DFT results

Compound  Space group  Theory  Remark  Result  measured
barium metatantalate (BaTa2O6)  P-31m  DFT-r2SCAN  -  splitting of the top two valence bands 0.31 eV  -
AgPS3  P4_2/mnm  r²SCAN+rVV10  -  formation energy from the elements -0.22 eV/atom  -
C10H12F2O2S  P21  r²SCAN+rVV10  -  nearest-neighbour bond length d(H–O) 0.98 Å; nearest-neighbour bond length d(C–H) 1.08 Å; nearest-neighbour bond length d(C–F) 1.37 Å; nearest-neighbour C–C distance 1.39 Å; nearest-neighbour bond length d(O–S) 1.51 Å  -
CaNi4Cu  P-6m2  DFT-r2SCAN  -  shear modulus 67.3 GPa; E-modulus 173 GPa; Poisson ratio 0.28; ρ_calc 6.90 g/cm³; bulk modulus (K) 133 GPa; universal anisotropy index A^U 0.09  -
La2RuInC  P4/mmm  DFT-r2SCAN  -  C11 155 GPa; C12 33.9 GPa; C13 48.8 GPa; C33 292 GPa; C44 37.3 GPa; C66 9.9 GPa  -
KAuZrS3  P2_1/m  DFT-r2SCAN  -  cell volume per atom 23.9 Å3/atom  -
Ni5PdP2  Immm  DFT-r2SCAN  -  cell volume per atom 11.6 Å3/atom  -
CuCrW2O8  C2/c  r²SCAN+U  -  unsigned on-site spin magnetic moment (Cr, w/ SOC) 2.42 Bohr magnetons  -
Sr3Mg7Pt4  C2/m  DFT-r2SCAN  -  L* 85; CIE a* -3; CIELAB yellow-blue coordinate b* 8; chroma in the CIE L*a*b* colour space 9  -
HoRh2B2C  I4/mmm  DFT-r2SCAN  -  bulk modulus B 217 GPa  -
NbPt6Cu  P4/mmm  DFT-r2SCAN  -  C11 352 GPa; C12 197 GPa; C13 215 GPa; C33 339 GPa; C44 118 GPa; C66 93.9 GPa  -
V3GeCN  P-3m1  DFT-r2SCAN  -  cell volume per atom 10.9 Å3/atom  -
PuPtH6  R-3m  DFT-r2SCAN  -  formation energy from the elements -0.38 eV/atom  -
Ba2Sc2O5  Pbam  DFT-HSE06  -  calculated band gap Eg 4.17 eV  -
CaSnF6  P312  DFT-r2SCAN  -  band gap pressure coefficient 48.6 meV/GPa; calculated derivative of the band gap with respect to ln V -1.44 eV; calculated hydrostatic deformation potential of the lowest direct gap (dE/d ln V) -1.72 eV; bulk modulus (K) 29.7 GPa  -
Ca2BiS  R-3m  r²SCAN+rVV10  -  Ca 3d projected DOS at the Fermi level (states/eV per Ca atom) 0.16; Bi 6s projected DOS at the Fermi level (states/eV per Bi atom) 0.006; Bi 6p projected DOS at the Fermi level (states/eV per Bi atom) 1.01; S 3p projected DOS at the Fermi level (states/eV per S atom) 0.008  -
Cs2PbPdCl6  Fm-3m  r²SCAN+rVV10  -  largest magnetic moment from the spin density integrated over an atomic sphere 1.09 Bohr magnetons  -
Ti6Ir2N  C2/m  DFT-r2SCAN  -  density of states at the Fermi level with spin-orbit coupling 0.83 per eV per atom; cohesive energy per atom with spin-orbit coupling (SOC) 5.98 eV/atom  -
Ag2ThCl6  Pnnm  r²SCAN+rVV10  -  mean Bader basin volume V_Bader of Ag 19.1 Å3; mean Bader basin volume V_Bader of Th 20.0 Å3; mean Bader basin volume V_Bader of Cl 30.1 Å3  -
KMoCl5  C2/c  DFT-HSE06  -  largest magnitude of the magnetisation integrated over one Mo-centred atomic sphere 1.35 Bohr magnetons  -
Ca5Au2  C2/c  DFT-r2SCAN  -  C44 19.3 GPa; C55 18.3 GPa; C66 5.9 GPa; C15 -0.9 GPa; C25 -0.9 GPa; C35 -0.7 GPa  -
LaNi3Cu2  Cmmm  DFT-r2SCAN  -  formation energy from the elements -0.22 eV/atom  LaNi3Cu2 (P6/mmm): formation enthalpy -128.3 kJ/mol (298 K)
Sr2CaMg3Sn4  P-4m2  DFT-r2SCAN  -  ħω_p (intraband, unscreened) 3.65 eV; smallest eigenvalue of the unscreened plasma frequency tensor 0.51 eV; lowest plasmon excitation energy 11.42 eV; solar energy absorption of an opaque layer 48 %; VLT (10 nm film) 22 %; width of the hyperbolic frequency range 0.84 eV  -
Ba3InS4Cl  I4/mcm  r²SCAN+rVV10  -  average Bader charge of Ba 1.51 e; average Bader charge of In 1.31 e; average Bader charge of S -1.25 e; average Bader charge of Cl -0.83 e  -
AgZn5  Amm2  DFT-r2SCAN  -  ρλ figure of merit along the worst transport axis 11.5 ×10⁻¹⁶ Ω m²  -
Ba2V5O9  P4/mmm  r²SCAN+U  -  bulk/shear modulus ratio 1.49; vl 7.26 km/s; transverse wave speed cT 4.32 km/s; average sound velocity 4.78 km/s; Debye characteristic temperature 623 K; minimum lattice thermal conductivity κ_min 1.7 W/m·K  -
HfPdCu  I4mm  DFT-r2SCAN  metallic, and in good metals electrons carry most of the heat  κe at 300 K (Wiedemann–Franz, PBEsol) 40 W/m·K; bulk/shear modulus ratio 2.59; vl 4.53 km/s; transverse wave speed cT 2.29 km/s; average sound velocity 2.56 km/s; Debye characteristic temperature 303 K; minimum lattice thermal conductivity κ_min 0.80 W/m·K  -
YbRhF6  Fm-3m  DFT-r2SCAN  -  nearest-neighbour bond length d(Rh–F) 1.97 Å; nearest-neighbour bond length d(Yb–F) 2.13 Å  -
La2MgMoO6  P2_1/c  r²SCAN+U  -  number of 2p electrons per oxygen atom in filled states 4.9; barycentre of the filled part of the O 2p band referenced to the valence band edge Ev -3.47 eV  -
FeRu3  Pmmn  DFT-r2SCAN  -  shear modulus 141 GPa; E-modulus 359 GPa; Poisson ratio 0.28; ρ_calc 11.4 g/cm³; bulk modulus (K) 269 GPa; universal anisotropy index A^U 0.04  -
Y6MgZn2  Immm  DFT-r2SCAN  -  mean Bader basin volume V_Bader of Y 24.7 Å3; mean Bader basin volume V_Bader of Mg 39.3 Å3; mean Bader basin volume V_Bader of Zn 32.0 Å3  -
MnIrAl2  I4/mmm  DFT-r2SCAN  -  nearest-neighbour bond length d(Ir–Al) 2.62 Å; nearest-neighbour bond length d(Mn–Al) 2.62 Å  -